DFT results

Within PBE0-D3(BJ) on r2SCAN+rVV10 geometries, the reaction Si-OH + NH3 → Si-NH2 + H2O of one molecule with one Si-OH bond in non-crystalline SiO₂ with 1 mol of OH per 6 mol of Si (simulation cell Si₃₆O₇₅H₆) (at one 1.61 Å bond selected for a low transition-state energy, attacked Si coordinated by 4 O, leaving O by 1 H and 1 Si, Si–O–H angle 131°) (remark: the glass is a bond-switching model) is found to have a calculated HOMO–LUMO gap at Γ of the initial molecule-free cell of 8.26 eV, a calculated Γ-point band gap of the supercell in the pre-reaction complex of 6.46 eV and a calculated band gap Eg of the simulation cell (Γ point, product) of 6.85 eV.

The reaction La-O + NH3 → La-NH2 + H-O of one molecule with one La-O bond in amorphous LaAlO₃ network (at one 2.37 Å bond picked for a low product, with the attacked La bonded to 6 O, and the leaving O to 4 La at angles of 96°, 115° and 138° to the bond) was studied in r2SCAN+rVV10 (remark: a learned potential made the glass; the attacked bond doesn't fully break), where its calculated electronic gap of the cell at k = 0 in the transition state (TS) equals 4.06 eV and its calculated band gap Eg of the simulation cell (Γ point, product) equals 4.06 eV.

The reaction Si-O + H2O → Si-OH + H-O of one molecule with one Si-O bond in bridged organosilica glass (SiCOH) with 25% CH₂ and 75% O bridges (simulated as Si₃₂C₁₆O₄₈H₃₂) (single typical site: bond length 1.63 Å, Si under attack with 4 O neighbors, departing O with 2 Si neighbors and a bond angle of 144°) was studied in PBE0-D3(BJ) on r2SCAN+rVV10 geometries (remark: the glass is a bond-switching model), where its calculated HOMO–LUMO gap at Γ of the initial molecule-free cell equals 7.01 eV, its calculated Γ-point band gap of the supercell in the pre-reaction complex equals 7.03 eV, its calculated electronic gap of the cell at k = 0 in the transition state (TS) equals 6.93 eV and its calculated band gap Eg of the simulation cell (Γ point, product) equals 7.00 eV.

The reaction Ta-O + HF → Ta-F + H-O of one molecule with one Ta-O bond in amorphous Ta₂O₅ network (site selected for a low-lying product state, Ta–O distance 1.89 Å, first shell of 6 O for the attacked Ta and 2 Ta for the leaving O, Ta–O–Ta = 151°) was studied in PBE0-D3(BJ) on r2SCAN+rVV10 geometries (remark: a learned potential made the glass; the molecule splits at another bond first; the attacked bond doesn't fully break), where its calculated band gap Eg of the simulation cell (Γ point, product) equals 5.47 eV.

Within PBE0-D3(BJ) on r2SCAN+rVV10 geometries, the reaction S-S + HF → S-F + H-S of one molecule with one S-S bond in amorphous GeS₂ network (at one 2.06 Å bond picked for a low transition state, with the attacked S bonded to 2 S, and the leaving S to 1 S and 1 Ge at an angle of 96° to the bond) (remark: a learned potential made the glass) is found to have a calculated HOMO–LUMO gap at Γ of the initial molecule-free cell of 3.29 eV, a calculated Γ-point band gap of the supercell in the pre-reaction complex of 3.31 eV, a calculated electronic gap of the cell at k = 0 in the transition state (TS) of 3.13 eV and a calculated band gap Eg of the simulation cell (Γ point, product) of 3.24 eV.

Within PBE0-D3(BJ) on r2SCAN+rVV10 geometries, the reaction Si-N + HBr → Si-Br + H-N of one molecule with one Si-N bond in Si₃₆N₂₂C₂₈H₅₄ model of a-SiCN:H at 39 at% H (one site selected as typical, initial bond length 1.77 Å, attacked Si linked to 1 N and 3 C, leaving-group N to 3 Si at 113° and 119° to the bond being broken) (remark: the glass is a bond-switching model; the molecule is no longer intact at the start) is found to have a calculated Γ-point band gap of the supercell in the pre-reaction complex of 5.31 eV.

Within PBE0-D3(BJ) on r2SCAN+rVV10 geometries, the reaction Na-O + H2O → Na-OH + H-O of one molecule with one Na-O bond in amorphous Na₂Si₂O₅ network (at one 2.2 Å bond picked for a low transition state and for a low product, with the attacked Na bonded to 3 O, and the leaving O to 1 Si and 2 Na at angles of 87° and 145° to the bond) (remark: a learned potential made the glass; the product is barely a minimum) is found to have a calculated electronic gap of the cell at k = 0 in the transition state (TS) of 6.14 eV and a calculated band gap Eg of the simulation cell (Γ point, product) of 6.08 eV.

Within r2SCAN+rVV10, the reaction Y-O + H2O → Y-OH + H-O of one molecule with one Y-O bond in amorphous Y2Si2O7 (at one 2.32 Å bond picked for a low transition state, with the attacked Y bonded to 8 O, and the leaving O to 1 Si and 2 Y at angles of 100° and 163° to the bond) (remark: a learned potential made the glass; the attacked bond doesn't fully break) is found to have a calculated electronic gap of the cell at k = 0 in the transition state (TS) of 4.91 eV and a calculated band gap Eg of the simulation cell (Γ point, product) of 4.79 eV.

Within PBE0-D3(BJ) on r2SCAN+rVV10 geometries, the reaction Ga-O + H2 → Ga-H + H-O of one molecule with one Ga-O bond in amorphous InGaZnO₄ network (at one 2.13 Å bond picked for a low transition state, with the attacked Ga bonded to 5 O, and the leaving O to 2 Zn, 1 In and 1 Ga at angles of 93°, 121° and 129° to the bond) (remark: a learned potential made the glass; reducing the cations instead may be far more favourable) is found to have a calculated electronic gap of the cell at k = 0 in the transition state (TS) of 3.23 eV and a calculated band gap Eg of the simulation cell (Γ point, product) of 3.05 eV.

The reaction Ti-O + HF → Ti-F + H-O of one molecule with one Ti-O bond in amorphous TiO2 (at one 1.79 Å bond picked for a low product, with the attacked Ti bonded to 5 O, and the leaving O to 2 Ti at an angle of 138° to the bond) was studied in PBE0-D3(BJ) on r2SCAN+rVV10 geometries (remark: a learned potential made the glass), where its calculated HOMO–LUMO gap at Γ of the initial molecule-free cell equals 4.97 eV and its calculated Γ-point band gap of the supercell in the pre-reaction complex equals 5.00 eV.

The reaction P-O + H2 → P-H + H-O of one molecule with one P-O bond in glassy phosphosilicate network of composition Si₃₂P₄O₇₄ with 0.125 P atoms per Si (single typical site: bond length 1.59 Å, P under attack with 4 O neighbors, departing O with 2 P neighbors and a bond angle of 133°) was studied in r2SCAN+rVV10 (remark: the glass is a bond-switching model; the highest of 2 saddles; the H passes by way of another atom; a higher saddle may lie on the way), where its calculated electronic gap of the cell at k = 0 in the transition state (TS) equals 4.90 eV.

The reaction La-O + HF → La-F + H-O of one molecule with one La-O bond in amorphous La2Si2O7 (at one 2.51 Å bond picked as typical, with the attacked La bonded to 7 O, and the leaving O to 1 Si and 2 La at angles of 97° and 136° to the bond) was studied in PBE0-D3(BJ) on r2SCAN+rVV10 geometries (remark: a learned potential made the glass), where its calculated HOMO–LUMO gap at Γ of the initial molecule-free cell equals 6.96 eV.

The reaction Zr-O + HCl → Zr-Cl + H-O of one molecule with one Zr-O bond in amorphous ZrO₂ network (one site selected for a low-lying transition state and product, d(Zr–O) = 1.94 Å, ∠Zr–O–Zr = 150°, attacked Zr with 6 O neighbors, leaving O with 2 Zr) was studied in r2SCAN+rVV10 (remark: a learned potential made the glass), where its calculated HOMO–LUMO gap at Γ of the initial molecule-free cell equals 4.16 eV.

Within PBE0-D3(BJ) on r2SCAN+rVV10 geometries, the reaction Si-C + HF → Si-F + H-C of one molecule with one Si-C bond in hydrogenated amorphous silicon carbide (SiC:H) with 42% H (modelled as Si40C44H60) (at one 1.89 Å bond picked as typical, with the attacked Si bonded to 4 C, and the leaving C to 2 H and 2 Si at angles of 105°, 107° and 115° to the bond) (remark: the glass is a bond-switching model; the highest of 2 saddles; a higher saddle may lie on the way) is found to have a calculated electronic gap of the cell at k = 0 in the transition state (TS) of 3.88 eV.

The reaction Hf-O + HBr → Hf-Br + H-O of one molecule with one Hf-O bond in amorphous HfO₂ network (one bond selected for low ETS, r = 2.21 Å, CN(attacked Hf) = 7 O, CN(leaving O) = 3 Hf, θ(Hf–O–Hf) = 93° and 122° relative to the bond) was studied in PBE0-D3(BJ) on r2SCAN+rVV10 geometries (remark: a learned potential made the glass), where its calculated HOMO–LUMO gap at Γ of the initial molecule-free cell equals 6.33 eV.

The reaction Hf-O + HF → Hf-F + H-O of one molecule with one Hf-O bond in amorphous Hf2Si2O5N2 (at one 2.04 Å bond picked for a low transition state, with the attacked Hf bonded to 2 N and 3 O, and the leaving O to 3 Hf at angles of 100° and 143° to the bond) was studied in PBE0-D3(BJ) on r2SCAN+rVV10 geometries (remark: a learned potential made the glass), where its calculated HOMO–LUMO gap at Γ of the initial molecule-free cell equals 4.85 eV and its calculated Γ-point band gap of the supercell in the pre-reaction complex equals 4.83 eV.

The reaction Al-O + H2O → Al-OH + H-O of one molecule with one Al-O bond in amorphous Zr₂Al₂O₇ network (for cleavage of an individual 1.81 Å Al–O bond chosen for a low-lying transition state, target Al bearing 5 O, departing O shared by 1 Al and 2 Zr at 101° and 125° to that bond) was studied in PBE0-D3(BJ) on r2SCAN+rVV10 geometries (remark: a learned potential made the glass; the attacked bond doesn't fully break), where its calculated electronic gap of the cell at k = 0 in the transition state (TS) equals 5.96 eV and its calculated band gap Eg of the simulation cell (Γ point, product) equals 5.86 eV.

The reaction Si-O + HF → Si-F + H-O of one molecule with one Si-O bond in amorphous SiO_x network with stoichiometry x = 1.5 (represented by Si₄₄O₆₆) (at one 1.65 Å bond picked for a low product, with the attacked Si bonded to 2 O and 2 Si, and the leaving O to 2 Si at an angle of 153° to the bond) was studied in r2SCAN+rVV10 (remark: the glass is a bond-switching model), where its calculated HOMO–LUMO gap at Γ of the initial molecule-free cell equals 3.04 eV, its calculated Γ-point band gap of the supercell in the pre-reaction complex equals 3.03 eV, its calculated electronic gap of the cell at k = 0 in the transition state (TS) equals 2.79 eV and its calculated band gap Eg of the simulation cell (Γ point, product) equals 3.07 eV.

The reaction Si-C + HF → Si-F + H-C of one molecule with one Si-C bond in hydrogen-free a-SiOC containing 9 at.% carbon (Si₄₂C₁₀O₆₄ cell) (at one 2.05 Å Si–C bond selected for a low transition-state energy, attacked Si coordinated by 2 O and 2 C, leaving C by 4 Si at 100°, 101° and 113° to that bond) was studied in r2SCAN+rVV10 (remark: the glass is a bond-switching model), where its calculated HOMO–LUMO gap at Γ of the initial molecule-free cell equals 5.06 eV, its calculated Γ-point band gap of the supercell in the pre-reaction complex equals 5.04 eV, its calculated electronic gap of the cell at k = 0 in the transition state (TS) equals 4.49 eV and its calculated band gap Eg of the simulation cell (Γ point, product) equals 5.17 eV.

The reaction Si-CH3 + HF → Si-F + CH4 of one molecule with one Si-CH3 bond in organosilicate glass (SiCOH) with one methyl group to each Si (modelled as Si22C22O33H66) (at one 1.85 Å bond picked for a low transition state, with the attacked Si bonded to 2 O and 2 C, and the leaving C to 3 H and 1 Si at angles of 111°, 111° and 113° to the bond) was studied in PBE0-D3(BJ) on r2SCAN+rVV10 geometries (remark: the glass is a bond-switching model), where its calculated HOMO–LUMO gap at Γ of the initial molecule-free cell equals 7.66 eV, its calculated Γ-point band gap of the supercell in the pre-reaction complex equals 7.62 eV, its calculated electronic gap of the cell at k = 0 in the transition state (TS) equals 7.78 eV and its calculated band gap Eg of the simulation cell (Γ point, product) equals 7.68 eV.

Within r2SCAN+rVV10, the reaction Si-O + HF → Si-F + H-O of one molecule with one Si-O bond in borophosphosilicate glass with three B and two P to 14 Si (modelled as Si28B6P4O75) (at one 1.61 Å bond picked as typical, with the attacked Si bonded to 4 O, and the leaving O to 2 Si at an angle of 137° to the bond) (remark: the glass is a bond-switching model) is found to have a calculated HOMO–LUMO gap at Γ of the initial molecule-free cell of 5.71 eV, a calculated Γ-point band gap of the supercell in the pre-reaction complex of 5.72 eV and a calculated band gap Eg of the simulation cell (Γ point, product) of 5.76 eV.

The reaction Si-CH3 + HF → Si-F + CH4 of one molecule with one Si-CH3 bond in organosilicate glass (SiCOH) with two methyl groups to three Si (modelled as Si27C18O45H54) (at one 1.83 Å bond picked as typical, with the attacked Si bonded to 3 O and 1 C, and the leaving C to 3 H and 1 Si at angles of 110°, 110° and 113° to the bond) was studied in PBE0-D3(BJ) on r2SCAN+rVV10 geometries (remark: the glass is a bond-switching model), where its calculated HOMO–LUMO gap at Γ of the initial molecule-free cell equals 7.91 eV, its calculated Γ-point band gap of the supercell in the pre-reaction complex equals 8.00 eV, its calculated electronic gap of the cell at k = 0 in the transition state (TS) equals 7.92 eV and its calculated band gap Eg of the simulation cell (Γ point, product) equals 7.91 eV.

The reaction B-N + H2 → B-H + H-N of one molecule with one B-N bond in amorphous SiBCN (hydrogen content 8 at.%, cell composition Si₂₈B₂₄N₅₄C₈H₁₀) (scission of a representative 1.49 Å B–N bond, attacked B attached to 2 N and 1 C, leaving-group N to 1 B and 2 Si at 104° and 129° relative to the scissile bond) was studied in PBE0-D3(BJ) on r2SCAN+rVV10 geometries (remark: the glass is a bond-switching model; this glass's gap and easiest reactions may be those of defects), where its calculated HOMO–LUMO gap at Γ of the initial molecule-free cell equals 4.30 eV, its calculated Γ-point band gap of the supercell in the pre-reaction complex equals 4.30 eV, its calculated electronic gap of the cell at k = 0 in the transition state (TS) equals 4.32 eV and its calculated band gap Eg of the simulation cell (Γ point, product) equals 4.29 eV.

The reaction Si-Si + H2 → Si-H + H-Si of one molecule with one Si-Si bond in hydrogenated amorphous silicon, with 10% H (modelled as H12Si108) (at one 2.44 Å bond picked as typical, with the attacked Si bonded to 4 Si, and the leaving Si to 4 Si at angles of 99°, 107° and 132° to the bond) was studied in PBE0-D3(BJ) on r2SCAN+rVV10 geometries (remark: a learned potential made the glass; the highest of 4 saddles), where its calculated electronic gap of the cell at k = 0 in the transition state (TS) equals 1.62 eV.

The reaction Si-O + HF → Si-F + H-O of one molecule with one Si-O bond in low-density SiO₂ glass (single typical site: bond length 1.61 Å, Si under attack with 4 O neighbors, departing O with 2 Si neighbors and a bond angle of 146°) was studied in r2SCAN+rVV10 (remark: the glass is a bond-switching model), where its calculated HOMO–LUMO gap at Γ of the initial molecule-free cell equals 6.31 eV and its calculated Γ-point band gap of the supercell in the pre-reaction complex equals 6.29 eV.

The reaction Si-N + HF → Si-F + H-N of one molecule with one Si-N bond in amorphous Si₄O₅N₂ network (N bound to 3 Si is displaced from Si with 2 O and 2 N ligands, at a single representative 1.73 Å bond forming Si–N–Si angles of 107° and 129°) was studied in PBE0-D3(BJ) on r2SCAN+rVV10 geometries (remark: a learned potential made the glass), where its calculated HOMO–LUMO gap at Γ of the initial molecule-free cell equals 6.73 eV and its calculated Γ-point band gap of the supercell in the pre-reaction complex equals 6.74 eV.

The reaction Si-O + HF → Si-F + H-O of one molecule with one Si-O bond in amorphous MgSiO₃ network (reaction at Si in 4-fold O coordination, cleaving a representative 1.62 Å bond to O that is linked to 1 Si and 2 Mg at 98° and 130° to the cleaved bond) was studied in r2SCAN+rVV10 (remark: a learned potential made the glass), where its calculated HOMO–LUMO gap at Γ of the initial molecule-free cell equals 4.46 eV, its calculated Γ-point band gap of the supercell in the pre-reaction complex equals 4.53 eV and its calculated band gap Eg of the simulation cell (Γ point, product) equals 4.38 eV.

The reaction Sn-O + HF → Sn-F + H-O of one molecule with one Sn-O bond in amorphous SnO2 (at one 2.05 Å bond picked for a low transition state, with the attacked Sn bonded to 5 O, and the leaving O to 3 Sn at angles of 106° and 126° to the bond) was studied in PBE0-D3(BJ) on r2SCAN+rVV10 geometries (remark: a learned potential made the glass; the molecule falls apart with no barrier; the attacked bond doesn't fully break), where its calculated band gap Eg of the simulation cell (Γ point, product) equals 3.14 eV.

Within PBE0-D3(BJ) on r2SCAN+rVV10 geometries, the reaction Y-O + H2O → Y-OH + H-O of one molecule with one Y-O bond in amorphous Y2O3 (at one 2.32 Å bond picked for a low transition state, with the attacked Y bonded to 6 O, and the leaving O to 3 Y at angles of 96° and 131° to the bond) (remark: a learned potential made the glass) is found to have a calculated HOMO–LUMO gap at Γ of the initial molecule-free cell of 5.98 eV.

The reaction Ca-O + H2O → Ca-OH + H-O of one molecule with one Ca-O bond in amorphous CaMgSi2O6 (at one 2.27 Å bond picked as typical, with the attacked Ca bonded to 6 O, and the leaving O to 1 Si and 2 Ca at angles of 117° and 135° to the bond) was studied in PBE0-D3(BJ) on r2SCAN+rVV10 geometries (remark: a learned potential made the glass), where its calculated HOMO–LUMO gap at Γ of the initial molecule-free cell equals 6.39 eV and its calculated Γ-point band gap of the supercell in the pre-reaction complex equals 6.49 eV.

Within PBE0-D3(BJ) on r2SCAN+rVV10 geometries, the reaction As-As + H2O → As-OH + H-As of one molecule with one As-As bond in amorphous As2Se3 (at one 2.57 Å bond picked as typical, with the attacked As bonded to 2 Se and 1 As, and the leaving As to 2 Se and 1 As at angles of 96° and 97° to the bond) (remark: a learned potential made the glass) is found to have a calculated HOMO–LUMO gap at Γ of the initial molecule-free cell of 2.62 eV, a calculated Γ-point band gap of the supercell in the pre-reaction complex of 2.59 eV and a calculated band gap Eg of the simulation cell (Γ point, product) of 2.59 eV.

Within r2SCAN+rVV10, the reaction Si-Si + HF → Si-F + H-Si of one molecule with one Si-Si bond in silicon-rich hydrogenated amorphous silicon nitride (SiN:H) with 13% H (modelled as Si52N56H16) (at one 2.44 Å bond picked for a low product, with the attacked Si bonded to 3 N and 1 Si, and the leaving Si to 3 N and 1 Si at angles of 90°, 114° and 119° to the bond) (remark: the glass is a bond-switching model) is found to have a calculated HOMO–LUMO gap at Γ of the initial molecule-free cell of 2.51 eV, a calculated Γ-point band gap of the supercell in the pre-reaction complex of 2.50 eV and a calculated band gap Eg of the simulation cell (Γ point, product) of 2.48 eV.